DFT results

Nb2RuPd (P4/mmm) was studied in r²SCAN, where its quadrupole coupling size (Ru) equals 85.0 MHz, its highest NQR line (Ru) equals 25.5 MHz, its field gradient Vzz (Pd) equals 0.59 ×10²¹ V/m², its field gradient's asymmetry (Pd) equals 0.00, its quadrupole coupling size (Pd) equals 9.47 MHz and its highest NQR line (Pd) equals 2.84 MHz. Within r2SCAN+U, CoV5(PO4)6 (P1) is found to have a volume of 11.9 Å³ per atom. Within r2SCAN+U, trigonal weberite GaMnNa₂F₇ is found to have a magnetic moment of 0.00 μB per atom. Within r²SCAN, LaSr₇ (Fm3̄m) is found to have a unscreened plasma energy of free electrons of 2.06 eV, a lowest plasmon of 4.33 eV, a width of clear window above plasmon of 0.21 eV, a plasmonic quality −ε1/ε2 at 633 nm of 0.68, a sunlight absorbed by an opaque piece of 40 % and a daylight through a 10 nm film of 51 %. RhLaSe₃ (Pnma) was studied in r²SCAN, where its electrons per atom (filled shells, La 5d) equals 1.8, its electrons per atom (filled shells, La 4f) equals 0.2, its band centre from the valence band top (filled shells, La 4f) equals -2.21 eV, its electrons per atom (filled shells, Rh 4d) equals 8.0, its band centre from the valence band top (filled shells, Rh 4d) equals -2.79 eV and its electrons per atom (filled shells, Se 4p) equals 4.4. Within r²SCAN, NpRhAlO₆ (P4₂nm) is found to have a sizes of spin moments (with spin-orbit coupling, Np) of 0.97 μB. Within r2SCAN+U, NaFe3Al6Si6O21(BO3)3F (R3m) is found to have a field gradient Vzz (Na) of 0.167 ×10²¹ V/m², a field gradient's asymmetry (Na) of 0.13, a quadrupole coupling size (Na) of 0.419 MHz, a highest NQR line (Na) of 0.210 MHz, a field gradient Vzz (Fe) of -5.63 ×10²¹ V/m² and a field gradient's asymmetry (Fe) of 0.71. Ni₃VMg₂Sb₃ (Cc) was studied in r²SCAN, where its electrons per atom (filled shells, V 3d) equals 3.9, its band centre from the valence band top (filled shells, V 3d) equals -1.94 eV, its electrons per atom (filled shells, Ni 3d) equals 9.0, its band centre from the valence band top (filled shells, Ni 3d) equals -2.38 eV, its electrons per atom (filled shells, Sb 5s) equals 1.7 and its band centre from the valence band top (filled shells, Sb 5s) equals -10.22 eV.